{"compound": "amorphous HfO2 with 6.7 OH per nm²", "system": "reaction GaCl3 → GaCl2* + Cl*, 1.19 nm² cell", "method": "r2SCAN+rVV10", "remark": "one patch of a glass that a learned potential made", "dTS(Ga–O) of the bond formed in the reaction [Å]": 1.91, "dTS(Cl–Hf) of the bond formed in the reaction [Å]": 2.73, "Ga–Cl separation at the saddle point for the bond that breaks [Å]": 2.29, "lower bound on the imaginary frequency of the transition state [1/cm]": 57}